Relaxed structures from a DFT study of the reaction O-SiH2Me* + O → O-SiH2(CH2)* + OH (hydrogen abstraction by a radical; following O-H* + SiH3Me → O-SiH2Me* + H2; the grafted Si is bonded to one O of the surface) on α-cristobalite SiO2(101) with 4.9 single silanols per nm²

They can include metastable forms, forms that only their symmetry keeps from distorting, and reference structures, such as a clean host or a free molecule. Many lattices were held, and may come from another functional. Learned potentials proposed many of the starting structures, and made any amorphous part.

A slab (1 C, 19 H, 64 O and 33 Si atoms, net moment 1 μB), relaxed in r2SCAN+rVV10 with the first 40 atoms held:
117
Lattice="12.8567 0 0 -2.0524 12.6918 0 0 0 25" pbc="T T F"
H 7.08 2.814 6
H 3.353 5.987 6
H -0.375 9.16 6
H 8.755 12.333 6
H 1.73 0.184 6.474
H 10.859 3.357 6.474
H 7.132 6.53 6.474
H 3.405 9.703 6.474
O 5.86 1.102 7.332
O 2.133 4.275 7.332
O 11.262 7.448 7.332
O 7.535 10.621 7.332
Si 6.589 2.542 7.355
Si 2.862 5.715 7.355
Si -0.866 8.888 7.355
Si 8.264 12.061 7.355
Si 2.254 0.294 7.843
O 9.266 0.518 7.774
Si 11.383 3.467 7.843
O 5.539 3.691 7.774
Si 7.656 6.64 7.843
O 1.812 6.864 7.774
Si 3.929 9.813 7.843
O 10.942 10.037 7.774
O 0 2.816 7.898
O 9.129 5.989 7.898
O 5.402 9.162 7.898
O 1.675 12.335 7.898
Si 5.232 0.017 8.345
O 2.383 1.84 8.29
Si 1.505 3.19 8.345
O 11.512 5.013 8.29
Si 10.634 6.363 8.345
O 7.785 8.186 8.29
Si 6.907 9.536 8.345
O 4.058 11.358 8.29
O 7.806 2.577 8.414
O 4.078 5.75 8.414
O 0.351 8.923 8.414
O 9.48 12.096 8.414
Si 10.774 11.238 8.849
Si 9.108 1.72 8.854
O 10.41 2.677 8.865
Si 5.379 4.894 8.854
O 6.682 5.848 8.865
Si 1.65 8.065 8.853
O 2.953 9.02 8.867
O -0.772 12.186 8.869
O 5.257 0.628 9.841
O 1.533 3.83 9.825
O 10.676 7.012 9.818
O 6.927 10.18 9.824
O 1.448 7.485 10.348
O 10.518 10.664 10.336
O 8.934 1.155 10.356
O 5.193 4.331 10.359
O 0.131 2.117 11.234
O 9.226 5.324 11.203
O 5.479 8.511 11.235
Si 4.62 0.394 11.304
Si 0.877 3.555 11.267
Si 10.002 6.745 11.253
Si 6.269 9.927 11.271
O 1.75 11.685 11.297
O 3.616 1.617 11.637
O -0.168 4.739 11.614
O 8.971 7.937 11.59
O 5.256 11.131 11.627
Si 9.419 1.366 11.89
Si 5.682 4.543 11.891
Si 1.93 7.674 11.883
Si 11.044 10.828 11.855
O -0.342 10.177 11.974
O 10.892 0.751 12.131
O 7.155 3.931 12.124
O 3.409 7.074 12.104
O 9.54 2.932 12.274
O 5.795 6.107 12.281
O 2.033 9.236 12.288
Si 1.17 10.602 12.348
O -1.662 12.381 12.277
O 5.778 0.395 12.431
Si 12.446 1.09 12.377
O 2.04 3.598 12.391
Si 8.702 4.307 12.361
O 11.16 6.758 12.384
Si 4.945 7.478 12.371
O 7.44 9.929 12.387
Si -0.387 5.88 12.746
Si 8.746 9.049 12.748
O 8.364 0.597 12.834
Si 3.371 2.757 12.762
O 4.638 3.757 12.845
O 0.894 6.864 12.829
O 10.028 10.037 12.84
Si 5.073 12.251 12.793
O -0.172 1.781 13.835
O 8.922 5.033 13.808
O 5.107 8.181 13.832
O 1.278 11.247 13.828
H 0.738 1.746 14.168
O 3.007 2.077 14.198
H 9.822 4.98 14.163
O -0.743 5.176 14.173
H 8.675 7.382 14.239
H 6.004 8.213 14.193
O 8.418 8.31 14.16
O 4.94 11.565 14.249
H -0.385 4.294 14.33
H 4.723 10.626 14.288
H 3.556 1.348 14.504
H -1.05 9.373 14.984
Si 1.224 10.547 15.33
C -0.04 9.222 15.362
H 2.558 9.995 15.664
H 0.148 8.234 15.773
H 0.898 11.659 16.258

A slab (1 C, 19 H, 64 O and 33 Si atoms, net moment 1 μB), relaxed in r2SCAN+rVV10 with the first 40 atoms held:
117
Lattice="12.8567 0 0 -2.0524 12.6918 0 0 0 25" pbc="T T F"
H 7.08 2.814 6
H 3.353 5.987 6
H -0.375 9.16 6
H 8.755 12.333 6
H 1.73 0.184 6.474
H 10.859 3.357 6.474
H 7.132 6.53 6.474
H 3.405 9.703 6.474
O 5.86 1.102 7.332
O 2.133 4.275 7.332
O 11.262 7.448 7.332
O 7.535 10.621 7.332
Si 6.589 2.542 7.355
Si 2.862 5.715 7.355
Si -0.866 8.888 7.355
Si 8.264 12.061 7.355
Si 2.254 0.294 7.843
O 9.266 0.518 7.774
Si 11.383 3.467 7.843
O 5.539 3.691 7.774
Si 7.656 6.64 7.843
O 1.812 6.864 7.774
Si 3.929 9.813 7.843
O 10.942 10.037 7.774
O 0 2.816 7.898
O 9.129 5.989 7.898
O 5.402 9.162 7.898
O 1.675 12.335 7.898
Si 5.232 0.017 8.345
O 2.383 1.84 8.29
Si 1.505 3.19 8.345
O 11.512 5.013 8.29
Si 10.634 6.363 8.345
O 7.785 8.186 8.29
Si 6.907 9.536 8.345
O 4.058 11.358 8.29
O 7.806 2.577 8.414
O 4.078 5.75 8.414
O 0.351 8.923 8.414
O 9.48 12.096 8.414
Si 10.774 11.238 8.848
Si 9.108 1.72 8.854
O 10.41 2.677 8.865
Si 5.379 4.894 8.854
O 6.682 5.848 8.866
Si 1.65 8.065 8.853
O 2.953 9.02 8.867
O -0.772 12.186 8.869
O 5.254 0.625 9.843
O 1.533 3.829 9.825
O 10.677 7.012 9.818
O 6.928 10.178 9.824
O 10.515 10.665 10.335
O 8.934 1.154 10.356
O 5.193 4.328 10.357
O 1.449 7.488 10.35
O 0.137 2.109 11.233
O 9.23 5.317 11.2
O 5.479 8.508 11.232
Si 4.622 0.388 11.308
Si 0.879 3.55 11.268
Si 10.004 6.74 11.252
Si 6.27 9.923 11.272
O 1.758 11.676 11.305
O 3.617 1.61 11.645
O -0.168 4.73 11.618
O 8.97 7.93 11.591
O 5.258 11.127 11.629
Si 9.422 1.362 11.889
Si 5.685 4.54 11.888
Si 1.93 7.671 11.886
Si 11.045 10.823 11.852
O -0.342 10.169 11.964
O 10.895 0.746 12.125
O 7.158 3.927 12.121
O 3.41 7.07 12.103
O 9.543 2.927 12.276
O 5.799 6.104 12.277
O 2.03 9.23 12.303
O -1.659 12.374 12.281
O 5.783 0.394 12.432
Si 12.449 1.084 12.376
O 2.043 3.592 12.391
Si 8.706 4.303 12.359
O 11.162 6.753 12.383
Si 4.947 7.473 12.368
O 7.44 9.92 12.389
Si 1.167 10.596 12.353
Si -0.386 5.874 12.747
Si 8.748 9.043 12.748
O 8.369 0.592 12.835
Si 3.374 2.754 12.765
O 4.642 3.754 12.844
O 0.896 6.856 12.83
O 10.03 10.032 12.837
Si 5.076 12.248 12.794
O -0.174 1.776 13.834
O 8.924 5.03 13.805
O 5.111 8.175 13.83
O 1.252 11.247 13.831
H 0.733 1.738 14.173
O 3.012 2.086 14.206
H 9.824 4.975 14.161
O -0.746 5.176 14.176
H 8.681 7.375 14.238
H 6.009 8.204 14.191
O 8.428 8.305 14.163
H -0.381 4.298 14.341
H 4.734 10.622 14.29
O 4.943 11.562 14.251
H 3.582 1.384 14.535
H -1.196 9.415 14.971
C -0.181 9.27 15.336
Si 1.067 10.612 15.35
H 0.03 8.27 15.704
H 2.373 10.099 15.823
H 0.642 11.759 16.191

A slab (1 C, 19 H, 64 O and 33 Si atoms, net moment 1 μB), relaxed in r2SCAN+rVV10 with the first 40 atoms held:
117
Lattice="12.8567 0 0 -2.0524 12.6918 0 0 0 25" pbc="T T F"
H 7.08 2.814 6
H 3.353 5.987 6
H -0.375 9.16 6
H 8.755 12.333 6
H 1.73 0.184 6.474
H 10.859 3.357 6.474
H 7.132 6.53 6.474
H 3.405 9.703 6.474
O 5.86 1.102 7.332
O 2.133 4.275 7.332
O 11.262 7.448 7.332
O 7.535 10.621 7.332
Si 6.589 2.542 7.355
Si 2.862 5.715 7.355
Si -0.866 8.888 7.355
Si 8.264 12.061 7.355
Si 2.254 0.294 7.843
O 9.266 0.518 7.774
Si 11.383 3.467 7.843
O 5.539 3.691 7.774
Si 7.656 6.64 7.843
O 1.812 6.864 7.774
Si 3.929 9.813 7.843
O 10.942 10.037 7.774
O 0 2.816 7.898
O 9.129 5.989 7.898
O 5.402 9.162 7.898
O 1.675 12.335 7.898
Si 5.232 0.017 8.345
O 2.383 1.84 8.29
Si 1.505 3.19 8.345
O 11.512 5.013 8.29
Si 10.634 6.363 8.345
O 7.785 8.186 8.29
Si 6.907 9.536 8.345
O 4.058 11.358 8.29
O 7.806 2.577 8.414
O 4.078 5.75 8.414
O 0.351 8.923 8.414
O 9.48 12.096 8.414
Si 9.107 1.72 8.853
O 10.409 2.676 8.865
Si 5.379 4.894 8.852
O 6.681 5.849 8.866
Si 1.651 8.065 8.854
O 2.953 9.021 8.867
Si 10.775 11.238 8.85
O -0.773 12.188 8.868
O 5.248 0.632 9.84
O 1.531 3.825 9.828
O 10.667 7.012 9.819
O 6.931 10.181 9.822
O 10.524 10.663 10.338
O 8.925 1.151 10.353
O 5.193 4.326 10.354
O 1.463 7.486 10.353
O 0.103 2.131 11.241
O 9.212 5.329 11.209
O 5.451 8.527 11.222
Si 4.597 0.405 11.3
Si 0.864 3.563 11.269
Si 9.988 6.75 11.253
Si 6.252 9.938 11.259
O 1.723 11.7 11.288
O 3.603 1.637 11.632
O -0.168 4.761 11.603
O 8.957 7.945 11.586
O 5.246 11.15 11.598
Si 9.403 1.362 11.889
Si 5.677 4.55 11.884
Si 1.924 7.694 11.893
Si 11.033 10.834 11.863
O -0.356 10.183 12.008
O 10.874 0.746 12.133
O 7.146 3.937 12.135
O 3.401 7.099 12.151
O 9.526 2.928 12.269
O 5.792 6.119 12.255
O 2.024 9.26 12.277
O -1.675 12.391 12.273
O 5.756 0.411 12.429
Si 12.426 1.095 12.378
O 2.02 3.597 12.401
Si 8.696 4.308 12.366
O 11.145 6.765 12.386
Si 4.948 7.49 12.368
O 7.41 9.934 12.389
Si 1.159 10.622 12.358
Si -0.396 5.893 12.742
Si 8.723 9.059 12.742
O 8.344 0.592 12.83
Si 3.362 2.772 12.764
O 4.624 3.779 12.84
O 0.877 6.888 12.831
O 10 10.05 12.834
Si 5.043 12.254 12.774
O -0.196 1.781 13.839
O 8.926 5.022 13.816
O 5.18 8.187 13.828
O 1.277 11.292 13.818
O 8.369 8.319 14.15
H 0.704 1.719 14.191
O 3.024 2.101 14.209
H 9.831 4.97 14.161
O -0.752 5.177 14.162
H 6.09 8.154 14.161
O 4.838 11.531 14.207
H -0.377 4.303 14.324
H 8.704 7.421 14.272
H 5.021 10.586 14.256
H 3.651 1.467 14.571
H 3.146 8.999 15.159
Si 1.367 10.869 15.41
C 2.193 9.249 15.618
H -0.007 10.807 15.962
H 2.1 11.979 16.07
H 1.751 8.445 16.201

A slab (1 C, 19 H, 64 O and 33 Si atoms, net moment 1 μB), relaxed in r2SCAN+rVV10 with the first 40 atoms held:
117
Lattice="12.8567 0 0 -2.0524 12.6918 0 0 0 25" pbc="T T F"
H 7.08 2.814 6
H 3.353 5.987 6
H -0.375 9.16 6
H 8.755 12.333 6
H 1.73 0.184 6.474
H 10.859 3.357 6.474
H 7.132 6.53 6.474
H 3.405 9.703 6.474
O 5.86 1.102 7.332
O 2.133 4.275 7.332
O 11.262 7.448 7.332
O 7.535 10.621 7.332
Si 6.589 2.542 7.355
Si 2.862 5.715 7.355
Si -0.866 8.888 7.355
Si 8.264 12.061 7.355
Si 2.254 0.294 7.843
O 9.266 0.518 7.774
Si 11.383 3.467 7.843
O 5.539 3.691 7.774
Si 7.656 6.64 7.843
O 1.812 6.864 7.774
Si 3.929 9.813 7.843
O 10.942 10.037 7.774
O 0 2.816 7.898
O 9.129 5.989 7.898
O 5.402 9.162 7.898
O 1.675 12.335 7.898
Si 5.232 0.017 8.345
O 2.383 1.84 8.29
Si 1.505 3.19 8.345
O 11.512 5.013 8.29
Si 10.634 6.363 8.345
O 7.785 8.186 8.29
Si 6.907 9.536 8.345
O 4.058 11.358 8.29
O 7.806 2.577 8.414
O 4.078 5.75 8.414
O 0.351 8.923 8.414
O 9.48 12.096 8.414
Si 10.775 11.238 8.849
Si 9.108 1.72 8.854
O 10.41 2.677 8.865
Si 5.379 4.894 8.854
O 6.682 5.848 8.866
Si 1.65 8.065 8.853
O 2.953 9.02 8.867
O -0.773 12.187 8.869
O 5.254 0.627 9.842
O 1.532 3.829 9.825
O 10.674 7.011 9.819
O 6.927 10.178 9.825
O 10.521 10.664 10.336
O 8.933 1.153 10.356
O 5.193 4.33 10.358
O 1.448 7.488 10.35
O 0.128 2.116 11.234
O 9.223 5.321 11.203
O 5.475 8.508 11.232
Si 4.618 0.39 11.305
Si 0.875 3.554 11.268
Si 9.999 6.742 11.253
Si 6.266 9.924 11.271
O 1.752 11.679 11.298
O 3.613 1.612 11.641
O -0.168 4.739 11.615
O 8.969 7.936 11.589
O 5.253 11.129 11.626
Si 9.418 1.362 11.89
Si 5.681 4.541 11.89
Si 1.927 7.674 11.886
Si 11.044 10.828 11.856
O -0.343 10.175 11.982
O 10.891 0.748 12.13
O 7.154 3.929 12.126
O 3.406 7.072 12.107
O 9.537 2.928 12.274
O 5.794 6.105 12.28
O 2.03 9.234 12.299
O -1.661 12.381 12.278
O 5.778 0.395 12.43
Si 12.445 1.089 12.377
O 2.038 3.593 12.392
Si 8.702 4.304 12.361
O 11.156 6.755 12.384
Si 4.943 7.476 12.37
O 7.435 9.923 12.39
Si 1.17 10.601 12.354
Si -0.39 5.879 12.747
Si 8.744 9.048 12.748
O 8.364 0.592 12.834
Si 3.37 2.754 12.764
O 4.637 3.754 12.844
O 0.89 6.864 12.831
O 10.024 10.04 12.837
Si 5.07 12.248 12.791
O -0.174 1.778 13.836
O 8.924 5.029 13.809
O 5.11 8.18 13.831
O 1.275 11.256 13.828
H 0.734 1.742 14.17
O 3.007 2.082 14.203
H 9.826 4.977 14.16
O -0.75 5.175 14.172
H 8.687 7.383 14.241
H 6.008 8.206 14.19
O 8.425 8.309 14.162
O 4.93 11.559 14.247
H -0.38 4.299 14.338
H 4.742 10.614 14.281
H 3.572 1.374 14.53
H -1.178 9.647 15.077
Si 1.188 10.654 15.366
C -0.196 9.463 15.509
H 2.468 9.995 15.717
H -0.108 8.525 16.049
H 0.994 11.847 16.228

A slab (1 C, 20 H, 64 O and 33 Si atoms), relaxed in r2SCAN+rVV10 with the first 40 atoms held:
118
Lattice="12.8567 0 0 -2.0524 12.6918 0 0 0 22.5" pbc="T T F"
H 7.08 2.814 6
H 3.353 5.987 6
H -0.375 9.16 6
H 8.755 12.333 6
H 1.73 0.184 6.474
H 10.859 3.357 6.474
H 7.132 6.53 6.474
H 3.405 9.703 6.474
O 5.86 1.102 7.332
O 2.133 4.275 7.332
O 11.262 7.448 7.332
O 7.535 10.621 7.332
Si 6.589 2.542 7.355
Si 2.862 5.715 7.355
Si -0.866 8.888 7.355
Si 8.264 12.061 7.355
Si 2.254 0.294 7.843
O 9.266 0.518 7.774
Si 11.383 3.467 7.843
O 5.539 3.691 7.774
Si 7.656 6.64 7.843
O 1.812 6.864 7.774
Si 3.929 9.813 7.843
O 10.942 10.037 7.774
O 0 2.816 7.898
O 9.129 5.989 7.898
O 5.402 9.162 7.898
O 1.675 12.335 7.898
Si 5.232 0.017 8.345
O 2.383 1.84 8.29
Si 1.505 3.19 8.345
O 11.512 5.013 8.29
Si 10.634 6.363 8.345
O 7.785 8.186 8.29
Si 6.907 9.536 8.345
O 4.058 11.358 8.29
O 7.806 2.577 8.414
O 4.078 5.75 8.414
O 0.351 8.923 8.414
O 9.48 12.096 8.414
Si 10.775 11.238 8.849
Si 9.108 1.72 8.854
O 10.409 2.676 8.864
Si 5.379 4.894 8.854
O 6.681 5.849 8.865
Si 1.65 8.066 8.853
O 2.954 9.02 8.868
O -0.773 12.187 8.869
O 5.253 0.629 9.841
O 1.535 3.828 9.825
O 10.675 7.012 9.819
O 6.928 10.178 9.824
O 10.523 10.662 10.336
O 8.934 1.152 10.356
O 5.192 4.327 10.357
O 1.45 7.491 10.352
O 0.131 2.118 11.238
O 9.225 5.324 11.205
O 5.477 8.511 11.235
Si 4.619 0.391 11.305
Si 0.879 3.555 11.269
Si 10.001 6.745 11.253
Si 6.268 9.927 11.271
O 1.753 11.679 11.293
O 3.613 1.611 11.643
O -0.162 4.742 11.612
O 8.971 7.938 11.592
O 5.256 11.132 11.624
Si 9.42 1.364 11.889
Si 5.683 4.54 11.888
Si 1.93 7.679 11.887
Si 11.045 10.826 11.856
O -0.342 10.174 11.985
O 10.892 0.748 12.131
O 7.157 3.929 12.122
O 3.408 7.076 12.108
O 9.542 2.93 12.271
O 5.795 6.104 12.275
O 2.03 9.238 12.303
O -1.659 12.381 12.275
O 5.778 0.393 12.43
Si 12.446 1.088 12.378
O 2.042 3.597 12.392
Si 8.704 4.305 12.36
O 11.16 6.757 12.383
Si 4.947 7.476 12.371
O 7.438 9.928 12.388
Si 1.17 10.607 12.354
Si -0.387 5.88 12.745
O 8.365 0.596 12.834
Si 3.372 2.755 12.765
O 4.64 3.754 12.844
O 0.891 6.87 12.833
Si 8.745 9.05 12.75
O 10.025 10.04 12.839
Si 5.073 12.25 12.791
O -0.171 1.774 13.838
O 8.923 5.026 13.809
O 5.115 8.176 13.833
O 1.275 11.265 13.825
H 0.738 1.738 14.172
O 3.007 2.086 14.206
H 9.823 4.97 14.165
O -0.745 5.178 14.172
H 6.015 8.209 14.188
O 8.413 8.315 14.163
O 4.942 11.562 14.247
H -0.368 4.307 14.346
H 8.692 7.395 14.255
H 4.727 10.624 14.286
H 3.57 1.377 14.532
H -0.003 8.592 14.895
H -1.176 9.882 15.203
Si 1.151 10.709 15.379
C -0.215 9.466 15.519
H 2.451 10.112 15.771
H 0.898 11.911 16.212
H -0.318 9.119 16.551

A slab (1 C, 19 H, 64 O and 33 Si atoms, net moment 1 μB), relaxed in r2SCAN+rVV10 with the first 40 atoms held:
117
Lattice="12.8567 0 0 -2.0524 12.6918 0 0 0 22.5" pbc="T T F"
H 7.08 2.814 6
H 3.353 5.987 6
H -0.375 9.16 6
H 8.755 12.333 6
H 1.73 0.184 6.474
H 10.859 3.357 6.474
H 7.132 6.53 6.474
H 3.405 9.703 6.474
O 5.86 1.102 7.332
O 2.133 4.275 7.332
O 11.262 7.448 7.332
O 7.535 10.621 7.332
Si 6.589 2.542 7.355
Si 2.862 5.715 7.355
Si -0.866 8.888 7.355
Si 8.264 12.061 7.355
Si 2.254 0.294 7.843
O 9.266 0.518 7.774
Si 11.383 3.467 7.843
O 5.539 3.691 7.774
Si 7.656 6.64 7.843
O 1.812 6.864 7.774
Si 3.929 9.813 7.843
O 10.942 10.037 7.774
O 0 2.816 7.898
O 9.129 5.989 7.898
O 5.402 9.162 7.898
O 1.675 12.335 7.898
Si 5.232 0.017 8.345
O 2.383 1.84 8.29
Si 1.505 3.19 8.345
O 11.512 5.013 8.29
Si 10.634 6.363 8.345
O 7.785 8.186 8.29
Si 6.907 9.536 8.345
O 4.058 11.358 8.29
O 7.806 2.577 8.414
O 4.078 5.75 8.414
O 0.351 8.923 8.414
O 9.48 12.096 8.414
Si 10.774 11.238 8.848
Si 9.108 1.72 8.854
O 10.41 2.677 8.865
Si 5.379 4.894 8.854
O 6.682 5.848 8.865
Si 1.649 8.065 8.853
O 2.953 9.02 8.867
O -0.773 12.187 8.869
O 5.256 0.63 9.84
O 1.533 3.828 9.826
O 10.677 7.011 9.819
O 6.928 10.178 9.824
O 10.517 10.662 10.335
O 8.934 1.154 10.357
O 5.193 4.33 10.359
O 1.449 7.488 10.35
O 0.133 2.115 11.238
O 9.229 5.32 11.203
O 5.484 8.507 11.236
Si 4.621 0.39 11.304
Si 0.879 3.553 11.27
Si 10.004 6.741 11.253
Si 6.272 9.924 11.272
O 1.756 11.679 11.292
O 3.614 1.61 11.642
O -0.165 4.737 11.617
O 8.971 7.933 11.589
O 5.258 11.127 11.627
Si 9.42 1.362 11.89
Si 5.683 4.539 11.891
Si 1.93 7.674 11.886
Si 11.045 10.825 11.853
O -0.34 10.174 11.971
O 10.893 0.748 12.131
O 7.157 3.928 12.122
O 3.41 7.073 12.104
O 9.541 2.928 12.276
O 5.795 6.103 12.283
O 2.033 9.235 12.297
Si 1.171 10.602 12.347
O -1.661 12.377 12.277
O 5.78 0.393 12.428
Si 12.447 1.086 12.379
O 2.043 3.595 12.392
Si 8.704 4.304 12.36
O 11.161 6.755 12.385
Si 4.947 7.474 12.371
O 7.443 9.926 12.388
Si -0.385 5.879 12.749
Si 8.748 9.045 12.748
O 8.366 0.592 12.835
Si 3.372 2.752 12.765
O 4.642 3.75 12.846
O 0.895 6.864 12.832
O 10.032 10.032 12.839
Si 5.073 12.248 12.792
O -0.171 1.773 13.839
O 8.923 5.03 13.808
O 5.109 8.179 13.833
O 1.269 11.259 13.822
H 0.738 1.74 14.171
O 3.007 2.079 14.203
H 9.823 4.976 14.163
O -0.743 5.177 14.176
H 8.681 7.378 14.239
H 6.006 8.204 14.195
O 8.423 8.306 14.161
O 4.932 11.559 14.247
H -0.377 4.3 14.34
H 4.742 10.615 14.282
H 3.558 1.353 14.516
H -1.132 9.5 14.955
Si 1.163 10.625 15.347
C -0.158 9.359 15.42
H 2.466 10.032 15.731
H -0.035 8.41 15.933
H 0.872 11.789 16.221

A slab (1 C, 19 H, 64 O and 33 Si atoms, net moment 1 μB), relaxed in r2SCAN+rVV10 with the first 40 atoms held:
117
Lattice="12.8567 0 0 -2.0524 12.6918 0 0 0 22.5" pbc="T T F"
H 7.08 2.814 6
H 3.353 5.987 6
H -0.375 9.16 6
H 8.755 12.333 6
H 1.73 0.184 6.474
H 10.859 3.357 6.474
H 7.132 6.53 6.474
H 3.405 9.703 6.474
O 5.86 1.102 7.332
O 2.133 4.275 7.332
O 11.262 7.448 7.332
O 7.535 10.621 7.332
Si 6.589 2.542 7.355
Si 2.862 5.715 7.355
Si -0.866 8.888 7.355
Si 8.264 12.061 7.355
Si 2.254 0.294 7.843
O 9.266 0.518 7.774
Si 11.383 3.467 7.843
O 5.539 3.691 7.774
Si 7.656 6.64 7.843
O 1.812 6.864 7.774
Si 3.929 9.813 7.843
O 10.942 10.037 7.774
O 0 2.816 7.898
O 9.129 5.989 7.898
O 5.402 9.162 7.898
O 1.675 12.335 7.898
Si 5.232 0.017 8.345
O 2.383 1.84 8.29
Si 1.505 3.19 8.345
O 11.512 5.013 8.29
Si 10.634 6.363 8.345
O 7.785 8.186 8.29
Si 6.907 9.536 8.345
O 4.058 11.358 8.29
O 7.806 2.577 8.414
O 4.078 5.75 8.414
O 0.351 8.923 8.414
O 9.48 12.096 8.414
Si 10.774 11.238 8.848
Si 9.108 1.72 8.854
O 10.41 2.677 8.865
Si 5.379 4.894 8.854
O 6.682 5.848 8.865
Si 1.649 8.065 8.853
O 2.953 9.02 8.867
O -0.773 12.187 8.869
O 5.257 0.634 9.839
O 1.532 3.828 9.826
O 10.676 7.013 9.818
O 6.929 10.178 9.824
O 1.449 7.484 10.349
O 10.516 10.662 10.334
O 8.933 1.153 10.356
O 5.193 4.329 10.358
O 0.131 2.115 11.239
O 9.229 5.32 11.201
O 5.482 8.508 11.235
Si 4.62 0.391 11.301
Si 0.878 3.553 11.27
Si 10.003 6.743 11.252
Si 6.271 9.924 11.271
O 1.754 11.679 11.277
O 3.614 1.609 11.644
O -0.163 4.738 11.619
O 8.97 7.934 11.59
O 5.258 11.128 11.625
Si 9.419 1.362 11.889
Si 5.684 4.539 11.89
Si 1.931 7.674 11.883
Si 11.046 10.824 11.852
O -0.339 10.175 11.967
O 10.892 0.745 12.129
O 7.159 3.928 12.122
O 3.41 7.073 12.105
O 9.542 2.928 12.273
O 5.797 6.103 12.28
O 2.035 9.237 12.287
Si 1.173 10.603 12.335
O -1.66 12.377 12.275
O 5.777 0.389 12.428
Si 12.445 1.085 12.378
O 2.043 3.593 12.392
Si 8.706 4.304 12.359
O 11.161 6.757 12.383
Si 4.947 7.474 12.371
O 7.442 9.926 12.388
Si -0.385 5.882 12.748
Si 8.748 9.046 12.748
O 8.364 0.594 12.833
Si 3.373 2.753 12.766
O 4.643 3.75 12.845
O 0.895 6.867 12.831
O 10.031 10.033 12.838
Si 5.073 12.247 12.79
O -0.174 1.769 13.84
O 8.927 5.029 13.806
O 5.111 8.177 13.832
O 1.283 11.266 13.806
H 0.733 1.73 14.177
O 3.008 2.085 14.207
H 9.828 4.977 14.159
O -0.747 5.182 14.175
H 8.681 7.381 14.241
H 6.009 8.208 14.191
O 8.42 8.308 14.161
O 4.938 11.559 14.246
H -0.371 4.311 14.349
H 4.736 10.617 14.282
H 3.578 1.387 14.545
H -1.153 9.634 15.092
Si 1.223 10.627 15.331
C -0.149 9.419 15.453
H 2.513 9.971 15.649
H -0.029 8.436 15.898
H 1.026 11.801 16.219

A slab (1 C, 19 H, 64 O and 33 Si atoms, net moment 1 μB), relaxed in r2SCAN+rVV10 with the first 40 atoms held:
117
Lattice="12.8567 0 0 -2.0524 12.6918 0 0 0 22.5" pbc="T T F"
H 7.08 2.814 6
H 3.353 5.987 6
H -0.375 9.16 6
H 8.755 12.333 6
H 1.73 0.184 6.474
H 10.859 3.357 6.474
H 7.132 6.53 6.474
H 3.405 9.703 6.474
O 5.86 1.102 7.332
O 2.133 4.275 7.332
O 11.262 7.448 7.332
O 7.535 10.621 7.332
Si 6.589 2.542 7.355
Si 2.862 5.715 7.355
Si -0.866 8.888 7.355
Si 8.264 12.061 7.355
Si 2.254 0.294 7.843
O 9.266 0.518 7.774
Si 11.383 3.467 7.843
O 5.539 3.691 7.774
Si 7.656 6.64 7.843
O 1.812 6.864 7.774
Si 3.929 9.813 7.843
O 10.942 10.037 7.774
O 0 2.816 7.898
O 9.129 5.989 7.898
O 5.402 9.162 7.898
O 1.675 12.335 7.898
Si 5.232 0.017 8.345
O 2.383 1.84 8.29
Si 1.505 3.19 8.345
O 11.512 5.013 8.29
Si 10.634 6.363 8.345
O 7.785 8.186 8.29
Si 6.907 9.536 8.345
O 4.058 11.358 8.29
O 7.806 2.577 8.414
O 4.078 5.75 8.414
O 0.351 8.923 8.414
O 9.48 12.096 8.414
Si 9.107 1.72 8.853
O 10.409 2.676 8.865
Si 5.379 4.894 8.852
O 6.681 5.849 8.865
Si 1.651 8.065 8.855
O 2.953 9.021 8.866
Si 10.775 11.238 8.85
O -0.773 12.188 8.868
O 5.246 0.633 9.84
O 1.532 3.826 9.827
O 10.669 7.013 9.819
O 6.931 10.181 9.822
O 10.526 10.664 10.338
O 8.928 1.15 10.354
O 5.195 4.326 10.354
O 1.463 7.485 10.353
O 0.105 2.133 11.242
O 9.212 5.333 11.209
O 5.449 8.532 11.226
Si 4.597 0.408 11.301
Si 0.864 3.565 11.268
Si 9.991 6.754 11.253
Si 6.253 9.941 11.26
O 1.725 11.701 11.291
O 3.604 1.64 11.634
O -0.168 4.762 11.601
O 8.96 7.95 11.585
O 5.249 11.156 11.599
Si 9.405 1.364 11.889
Si 5.679 4.553 11.884
Si 1.924 7.693 11.893
Si 11.035 10.836 11.864
O -0.354 10.184 12.01
O 10.876 0.748 12.136
O 7.148 3.939 12.136
O 3.402 7.098 12.151
O 9.528 2.931 12.264
O 5.794 6.122 12.251
O 2.025 9.259 12.277
O -1.672 12.393 12.272
O 5.758 0.417 12.428
Si 12.429 1.097 12.38
O 2.021 3.602 12.4
Si 8.698 4.31 12.365
O 11.146 6.767 12.386
Si 4.948 7.491 12.369
O 7.412 9.937 12.39
Si 1.161 10.622 12.359
Si -0.395 5.894 12.742
Si 8.725 9.062 12.742
O 8.346 0.597 12.832
Si 3.364 2.777 12.764
O 4.627 3.784 12.841
O 0.878 6.887 12.832
O 10.001 10.054 12.835
Si 5.044 12.26 12.775
O -0.192 1.783 13.841
O 8.93 5.022 13.816
O 5.178 8.184 13.832
O 1.281 11.29 13.819
O 8.37 8.32 14.148
H 0.709 1.723 14.191
O 3.024 2.113 14.212
H 9.835 4.97 14.16
O -0.754 5.176 14.161
H 6.088 8.151 14.165
O 4.836 11.538 14.208
H -0.378 4.302 14.323
H 8.708 7.423 14.271
H 5.029 10.595 14.261
H 3.663 1.499 14.588
H 3.146 9.032 15.21
Si 1.358 10.897 15.418
C 2.192 9.288 15.666
H -0.022 10.837 15.957
H 2.075 12.025 16.065
H 1.75 8.492 16.26
